m-HfO₂(-111) with surface hydroxyls present as bridging OH (2.3 nm⁻²) and terminal OH (2.3 nm⁻²), butanethiol adsorbed, cell footprint 1.31 nm² / transition-state theory on optB88-vdW//r²SCAN+rVV10 (remark: not checked against measurements) / Arrhenius activation energy of molecular desorption at 250 °C 1.15 eV / log10 of the molecular desorption rate constant in s⁻¹ at 150 °C 4.2 / log10 of the molecular desorption rate constant in s⁻¹ at 250 °C 6.9 / log10 of the molecular desorption rate constant in s⁻¹ at 350 °C 8.6 / log10 of the molecular desorption rate constant in s⁻¹ at 450 °C 9.9
methylated amorphous SiO2 (a model of SiOCH), with 2.8 Si-CH3 and 1.4 OH per nm², bis(cyclopentadienyl)nickel adsorbed on a full inhibitor layer of (dimethylamino)trimethylsilane (bound by SiMe3(NMe2) + H* → SiC3H9* + C2H7N; 0.7 per nm²), 1.45 nm² cell / transition-state theory on rev-vdW-DF2//r²SCAN+rVV10 (remark: not checked against measurements; one patch of a glass that a learned potential made; the slab may have a lower form; with estimated vibrations) / Arrhenius activation energy of molecular desorption at 250 °C 0.42 eV / log10 of the molecular desorption rate constant in s⁻¹ at 150 °C 11.2 / log10 of the molecular desorption rate constant in s⁻¹ at 250 °C 12.2 / log10 of the molecular desorption rate constant in s⁻¹ at 350 °C 12.8